Calculations on a freestanding ZrO2 membrane with (010) faces and 2 cation layers, derived from the polar oIII polymorph (Pca2_1) (c-axis polarization, substitution of 2 F for one O on both sides of the slab (2 per side, cell area 27 Å²)) with HSE06 on r2SCAN+rVV10 geometries (remark: not checked against measurements; the film left that phase as it relaxed, and what it became depends on the search) yield a surface excess energy per unit area, averaged over the top and bottom surfaces and referenced to the crystal and free HF and H2O at 0 K of -1.457 J/m², a relative energy ΔE with the bulk m-phase (P21/c) and isolated HF and H2O at 0 K as reference states of -1156.6 meV per cation and an absolute value of the vacuum-level discontinuity across the film of 0.00 eV.
Calculations on a free-standing (101) film of 8 cation layers cut from polar orthorhombic (Pca21) Hf0.5Zr0.5O2 (polar axis c, Hf and Zr in alternate planes, with 5 H2O taken up on each face per 37 Å² cell) with PBEsol on r2SCAN+rVV10 geometries (remark: not checked against measurements; includes the effect of the field from its faces' net charge) yield a slab energy in excess of the bulk crystal and free H2O at 0 K, divided by the total area of both surfaces of -0.760 J/m² and an energy with respect to the bulk monoclinic (P21/c) phase and isolated H2O at 0 K of -163.0 meV per cation.
With PBEsol on r2SCAN+rVV10 geometries, we obtain for a vacuum-separated HfO2 (001) slab containing 6 cation planes and constructed from the tetragonal structure (space group P42/nmc) (indexing cell 3.6 Å × 3.6 Å × 5.2 Å, H2O uptake of 1 per 25 Å² per side) (remark: not checked against measurements; the film left that phase as it relaxed, and what it became depends on the search) a slab energy in excess of the bulk crystal and free H2O at 0 K, divided by the total area of both surfaces of 0.091 J/m² and an energy with respect to the bulk monoclinic (P21/c) phase and isolated H2O at 0 K of 158.9 meV per cation.